Simulation summary

| Formula | Case | Theory | Remark | Result |
|---|---|---|---|---|
| the aqueous cleavage of the Si-O bond of Si(OSiH3)(CH3)2-OSiH3 (a cluster model of a low-k organosilicate) by water | 3 further explicit waters, in pure water, an alternative to the lowest path found, associative path | ωB97M-V/SMD//B3LYP-D4 | this method missed its lab check | ΔG‡(25 °C, largest rise from reactants or any earlier minimum) 129.4 kJ mol⁻¹ |
| silicon nitride wet-etch step in which H2O cleaves the Si-N bond of the model cluster Si(NH2)2F-NHSiH3 in aqueous solution | 1 further explicit water, in pure water, an alternative to the lowest path found, associative path | ωB97M-V/C-PCM//B3LYP-D4 | this method missed its lab check; ωB97M-V's Si-N barriers are far below those from measured etch rates | ΔG‡(25 °C, largest rise from reactants or any earlier minimum) 76.8 kJ mol⁻¹ |
| Cl⁻-mediated splitting of Ti(OH)3-OTi(OH)3 (TiO2 model cluster) at its Ti–O bond under aqueous conditions | microsolvated by 3 extra waters, 1 mol/L etchant, metal binds the entering ligand first | LC-ωPBE-D3(BJ)/SMD//B3LYP-D4 | this method missed its lab check; the metal has fewer neighbors than in many solids, so may react far more easily than its film; the metal may hold too few waters; ωB97M-V's barriers on metals are below measured ones; forms with a further bridge, which can be much lower, were left out | ΔG‡(25 °C, largest rise from reactants or any earlier minimum) 55.9 kJ mol⁻¹; base-10 logarithm of the per-bond Eyring rate in s⁻¹ at 25 °C and an etchant concentration of 1 mol L⁻¹ 3.0 |
| aqueous Si(OSiH3)(OH)2-OH + H3PO4 reaction (Si–O cleavage, SiO2 cluster model) | plus 3 explicit H2O, etchant conc. 1 M, proceeding associatively | LC-ωPBE-D3(BJ)/SMD//B3LYP-D4 | this method missed its lab check | ΔG‡(25 °C, largest rise from reactants or any earlier minimum) 54.8 kJ mol⁻¹; base-10 logarithm of the per-bond Eyring rate in s⁻¹ at 25 °C and an etchant concentration of 1 mol L⁻¹ 3.2 |
| aqueous Si(OSiH3)2(OH)-OSiH3 + H3PO4 reaction (Si–O cleavage, SiO2 cluster model) | plus 3 explicit H2O, etchant conc. 1 M, proceeding associatively | PBE0-D3(BJ)/SMD//B3LYP-D4 | this method missed its lab check | ΔG‡(25 °C, largest rise from reactants or any earlier minimum) 75.9 kJ mol⁻¹; base-10 logarithm of the per-bond Eyring rate in s⁻¹ at 25 °C and an etchant concentration of 1 mol L⁻¹ -0.5 |
| rupture of the Al–N bond of Al(OH)2(H2O)-NHAl(OH)2(H2O) (a molecular model of AlN) in water on attack by HO2⁻ (whose O–O linkage stays intact) | microsolvated by 3 extra waters, 1 mol/L etchant, metal binds the entering ligand first | PBE0-D3(BJ)/SMD//B3LYP-D4 | this method missed its lab check; the metal has fewer neighbors than in many solids, so may react far more easily than its film; the metal may hold too few waters; ωB97M-V's barriers on metals are below measured ones; forms with a further bridge, which can be much lower, were left out | ΔG‡(25 °C, largest rise from reactants or any earlier minimum) 70.7 kJ mol⁻¹; base-10 logarithm of the per-bond Eyring rate in s⁻¹ at 25 °C and an etchant concentration of 1 mol L⁻¹ 0.4 |
| splitting of Si(OSiH3)3–CH3 (a cluster mimicking low-k organosilica) at the Si–C bond by NH2O⁻ under aqueous conditions | plus 3 explicit H2O, etchant conc. 1 M, proceeding associatively | ωB97M-V/C-PCM//B3LYP-D4 | this method missed its lab check; B3LYP-D4 and ωB97M-V disagree, so the saddle may be misplaced | ΔG‡(25 °C, largest rise from reactants or any earlier minimum) 122.1 kJ mol⁻¹; base-10 logarithm of the per-bond Eyring rate in s⁻¹ at 25 °C and an etchant concentration of 1 mol L⁻¹ -8.6 |
| aqueous Zr(OH)3-OZr(OH)3 + H3PO4 reaction (Zr–O cleavage, ZrO2 cluster model) | microsolvated by 3 extra waters, 1 mol/L etchant, metal binds the entering ligand first | LC-ωPBE-D3(BJ)/SMD//B3LYP-D4 | this method missed its lab check; the metal has fewer neighbors than in many solids, so may react far more easily than its film; the metal may hold too few waters; ωB97M-V's barriers on metals are below measured ones; forms with a further bridge, which can be much lower, were left out | ΔG‡(25 °C, largest rise from reactants or any earlier minimum) 68.6 kJ mol⁻¹; base-10 logarithm of the per-bond Eyring rate in s⁻¹ at 25 °C and an etchant concentration of 1 mol L⁻¹ 0.8 |
| the aqueous cleavage of the Si-Si bond of Si(OH)F-Si on an edge of a ten-atom cage cut from silicon and capped with H, as on a (100) face (a cluster model of silicon) by OH⁻ | 3 further explicit waters, etchant at 1 mol/L, associative path | PBE0-D3(BJ)/SMD//B3LYP-D4 | this method missed its lab check | ΔG‡(25 °C, largest rise from reactants or any earlier minimum) 67.0 kJ mol⁻¹; base-10 logarithm of the per-bond Eyring rate in s⁻¹ at 25 °C and an etchant concentration of 1 mol L⁻¹ 1.1 |
| the aqueous cleavage of the Si-Br bond of SiH2(SiH3)-Br (a cluster model of silicon after a halogen's etch) by HF | 3 further explicit waters, etchant at 1 mol/L, associative path | r2SCAN-D4/SMD//B3LYP-D4 | this method missed its lab check; rough, as its top isn't a saddle | ΔG‡(25 °C, largest rise from reactants or any earlier minimum) 32.6 kJ mol⁻¹; base-10 logarithm of the per-bond Eyring rate in s⁻¹ at 25 °C and an etchant concentration of 1 mol L⁻¹ 7.1 |
| aqueous reaction Si(SiH3)3-OH + HF (Si–O cleavage, silicon cluster model) | plus 3 explicit H2O, etchant conc. 1 M, proceeding associatively | LC-ωPBE-D3(BJ)/SMD//B3LYP-D4 | this method missed its lab check | ΔG‡(25 °C, largest rise from reactants or any earlier minimum) 70.9 kJ mol⁻¹; base-10 logarithm of the per-bond Eyring rate in s⁻¹ at 25 °C and an etchant concentration of 1 mol L⁻¹ 0.4 |
| reaction of aqueous HF plus H3O⁺ that breaks the Zr–N bond in a Zr(OH)3-NHZr(OH)3 cluster representing the oxidized surface of zirconium nitride | microsolvated by 3 additional H2O, c(preassociated etchant) = 1 mol/L, entering ligand first adds to the metal center | r2SCAN-D4/SMD//B3LYP-D4 | this method missed its lab check; rough, as its top isn't a saddle; the metal has fewer neighbors than in many solids, so may react far more easily than its film; the metal may hold too few waters; ωB97M-V's barriers on metals are below measured ones; forms with a further bridge, which can be much lower, were left out | ΔG‡(25 °C, largest rise from reactants or any earlier minimum) 53.2 kJ mol⁻¹; log10 of the Eyring rate constant per bond (s⁻¹) at 25 °C and 1 M preassociated etchant 3.5 |
| aqueous cleavage of the Hf-O bond of Hf(OH)3-OSi(OH)3 (a cluster model of a silicate of Hf) by water | neat H₂O, hydrolytic route, 3 added explicit H₂O | ωB97M-V/SMD//B3LYP-D4 | this method missed its lab check; the metal has fewer neighbors than in many solids, so may react far more easily than its film; the metal may hold too few waters; ωB97M-V's barriers on metals are below measured ones; forms with a further bridge, which can be much lower, were left out | ΔG‡(25 °C, largest rise from reactants or any earlier minimum) 54.5 kJ mol⁻¹; common logarithm of the transition-state theory (TST) rate per bond per second in pure water at 25 °C 3.3 |
| the aqueous oxidation of the Si-Si bond of Si(SiH3)2(OH)-SiH3 (a cluster model of silicon) by Cl2 | 3 further explicit waters, etchant at 1 mol/L, one-step oxidation | PBE0-D3(BJ)/SMD//B3LYP-D4 | this method missed its lab check | ΔG‡(25 °C, largest rise from reactants or any earlier minimum) 49.6 kJ mol⁻¹; base-10 logarithm of the per-bond Eyring rate in s⁻¹ at 25 °C and an etchant concentration of 1 mol L⁻¹ 4.1 |
| Ge–O scission by HF2⁻(aq) in the Ge(OH)2F-OSiH3 cluster representing the oxide of SiGe | plus 3 explicit H2O, etchant conc. 1 M, proceeding associatively | LC-ωPBE-D3(BJ)/SMD//B3LYP-D4 | this method missed its lab check | ΔG‡(25 °C, largest rise from reactants or any earlier minimum) 33.6 kJ mol⁻¹; base-10 logarithm of the per-bond Eyring rate in s⁻¹ at 25 °C and an etchant concentration of 1 mol L⁻¹ 6.9 |
| water-induced Si–O bond scission in aqueous Si(OH)3-OSi(OH)3 (a molecular model of SiO2) | competing associative path, not the lowest found, 4 extra explicit waters, pure water | LC-ωPBE-D3(BJ)/SMD//B3LYP-D4 | this method missed its lab check | ΔG‡(25 °C, largest rise from reactants or any earlier minimum) 81.0 kJ mol⁻¹ |
| Si–Si bond rupture in aqueous medium with HF2⁻ as the etching species (silicon represented by the cluster Si(SiH3)(OH)F–SiH3) | plus 3 explicit H2O, etchant conc. 1 M, proceeding associatively | LC-ωPBE-D3(BJ)/SMD//B3LYP-D4 | this method missed its lab check | ΔG‡(25 °C, largest rise from reactants or any earlier minimum) 74.9 kJ mol⁻¹; base-10 logarithm of the per-bond Eyring rate in s⁻¹ at 25 °C and an etchant concentration of 1 mol L⁻¹ -0.3 |
| cleavage of the B–O bond in the borosilicate glass model cluster B(OH)2-OSi(OH)3 by aqueous H2SO4 | 3 more waters included explicitly, 1 mol dm⁻³ etchant with its components already associated, proceeds associatively | ωB97M-V/C-PCM//B3LYP-D4 | this method missed its lab check | ΔG‡(25 °C, largest rise from reactants or any earlier minimum) 59.6 kJ mol⁻¹; log10 of the Eyring rate constant per bond (s⁻¹) at 25 °C and 1 M preassociated etchant 2.3 |
| aqueous cleavage of the Si-O bond of Si(CH(CH3)2)(OH)2-OSiH3 (a cluster model of a low-k film or a silane's monolayer) by water (helped by H3PO4) | plus 3 explicit H2O, etchant conc. 1 M, proceeding associatively | LC-ωPBE-D3(BJ)/SMD//B3LYP-D4 | this method missed its lab check | ΔG‡(25 °C, largest rise from reactants or any earlier minimum) 99.5 kJ mol⁻¹; base-10 logarithm of the per-bond Eyring rate in s⁻¹ at 25 °C and an etchant concentration of 1 mol L⁻¹ -4.6 |
| aqueous cleavage of the Sn-O bond of Sn(OH)3-OGa(OH)2(H2O) (a cluster model of an oxide of In, Ga, Zn or Sn, such as IGZO or ITO) by H3PO4 | 3 further explicit waters, etchant at 1 mol/L, a second alternative to the lowest path found, a path on which the metal first binds the new group | r2SCAN-D4/SMD//B3LYP-D4 | this method missed its lab check; the metal has fewer neighbors than in many solids, so may react far more easily than its film; the metal may hold too few waters; ωB97M-V's barriers on metals are below measured ones; forms with a further bridge, which can be much lower, were left out | ΔG‡(25 °C, largest rise from reactants or any earlier minimum) 50.7 kJ mol⁻¹ |
| the aqueous cleavage of the Al-O bond of Al(OH)2(H2O)-OSi(OH)3 (a cluster model of a silicate of Al) by H2PO4⁻ | 3 further explicit waters, etchant at 1 mol/L, a path on which the metal first binds the new group | ωB97M-V/C-PCM//B3LYP-D4 | this method missed its lab check; the metal has fewer neighbors than in many solids, so may react far more easily than its film; the metal may hold too few waters; ωB97M-V's barriers on metals are below measured ones; forms with a further bridge, which can be much lower, were left out | ΔG‡(25 °C, largest rise from reactants or any earlier minimum) 56.0 kJ mol⁻¹; base-10 logarithm of the per-bond Eyring rate in s⁻¹ at 25 °C and an etchant concentration of 1 mol L⁻¹ 3.0 |
| aqueous cleavage of the Si-O bond of Si(OH)2F-OSi(OH)3 (a cluster model of SiO2) by water (helped by acetic acid) | plus 3 explicit H2O, etchant conc. 1 M, proceeding associatively | r2SCAN-D4/SMD//B3LYP-D4 | this method missed its lab check | ΔG‡(25 °C, largest rise from reactants or any earlier minimum) 55.4 kJ mol⁻¹; base-10 logarithm of the per-bond Eyring rate in s⁻¹ at 25 °C and an etchant concentration of 1 mol L⁻¹ 3.1 |
| the aqueous cleavage of the Si-O bond of Si(OH)3-OGa(OH)2(H2O) (a cluster model of a silicate of Ga) by water | 3 further explicit waters, in pure water, associative path | ωB97M-V/SMD//B3LYP-D4 | this method missed its lab check; the metal has fewer neighbors than in many solids, so may react far more easily than its film; the metal may hold too few waters; forms with a further bridge, which can be much lower, were left out | ΔG‡(25 °C, largest rise from reactants or any earlier minimum) 77.5 kJ mol⁻¹; common logarithm of the transition-state theory (TST) rate per bond per second in pure water at 25 °C -0.8 |
| Nb-N bond breaking at the oxidized surface of niobium nitride (modeled by the cluster NbO(OH)2-NHNbO(OH)2) by an aqueous F⁻ etchant | microsolvated by 3 extra waters, 1 mol/L etchant, metal binds the entering ligand first | r2SCAN-D4/SMD//B3LYP-D4 | this method missed its lab check; the vibrations don't confirm a saddle; the metal has fewer neighbors than in many solids, so may react far more easily than its film; the metal may hold too few waters; ωB97M-V's barriers on metals are below measured ones; forms with a further bridge, which can be much lower, were left out | ΔG‡(25 °C, largest rise from reactants or any earlier minimum) 45.3 kJ mol⁻¹; base-10 logarithm of the per-bond Eyring rate in s⁻¹ at 25 °C and an etchant concentration of 1 mol L⁻¹ 4.9 |